{"formula": "Ga vacancy near the amorphous HfO₂/amorphous InGa₃Zn₂O₈ interface", "case": "3.0 Å into the amorphous InGa3Zn2O8 from interface 1", "xc": "r2SCAN", "remark": "one site in one model; the glass itself may hold the carrier; includes a wider rearrangement of the stack; the same calculation in HSE06 missed its lab check", "defect level (0/-3) above E_V of a-InGa₃Zn₂O₈ [eV]": 1.28}
{"formula": "interstitial H near the interface of amorphous Al2O3 on amorphous InGa3Zn2O8", "case": "4.1 Å into the amorphous Al2O3 from interface 2, bonded to 1 O at charge +1, bonded to 2 Al at charge -1", "xc": "HISS", "remark": "one site in one model; one charge is only metastable; its depth differs with its charge; the same calculation in HSE06 missed its lab check", "defect level (+1/-1) above E_V of a-InGa₃Zn₂O₈ [eV]": 4.29}